Simulation summary

tetragonal Li4SSe (space group P4/mmm) by PBEsol on HSE06 bands+SOC → μn (directional avg., T = 300 K) 125.0 cm2/V·s, mobility of electrons within the basal plane at T = 300 K 112.2 cm2/V·s, μe along c at 300 K 150.5 cm2/V·s
cubic LiZrRhSn (space group F-43m), biaxial ε∥ = -0.75%, (001) plane by PBEsol on HSE06 bands+SOC → μn (directional avg., T = 300 K) 12.29 cm2/V·s, 300 K electron mobility averaged within the strain plane 12.83 cm2/V·s, out-of-plane electron mobility at 300 K under in-plane strain 11.21 cm2/V·s, μp at 300 K (isotropic average) 26.61 cm2/V·s, mean in-plane hole mobility at 300 K (plane of strain) 28.06 cm2/V·s, μp normal to the strained plane at 300 K 23.70 cm2/V·s
GaBNP (space group P3m1), -1.5% biaxial strain in the (10-10) plane by PBEsol on HSE06 bands+SOC → μn (directional avg., T = 300 K) 1039 cm2/V·s, 300 K electron mobility averaged within the strain plane 1087 cm2/V·s, out-of-plane electron mobility at 300 K under in-plane strain 943.6 cm2/V·s, μp at 300 K (isotropic average) 301.8 cm2/V·s, mean in-plane hole mobility at 300 K (plane of strain) 339.0 cm2/V·s, μp normal to the strained plane at 300 K 227.3 cm2/V·s
orthorhombic tin(II) sulfide (space group Cmc21), biaxial ε∥ = -1.5%, (001) plane by PBEsol on HSE06 bands+SOC → μn (directional avg., T = 300 K) 207.8 cm2/V·s, 300 K electron mobility averaged within the strain plane 229.1 cm2/V·s, out-of-plane electron mobility at 300 K under in-plane strain 165.4 cm2/V·s, μp at 300 K (isotropic average) 143.8 cm2/V·s, mean in-plane hole mobility at 300 K (plane of strain) 100.5 cm2/V·s, μp normal to the strained plane at 300 K 230.4 cm2/V·s; vs expt.: SnS (Pnma): hole mobility = 90 cm²/(V s) (single crystal, 1e+18 carriers per cm³, 300 K, p-type); unstrained SnS (orthorhombic, Pnma): electron mobility = 13 cm²/(V s)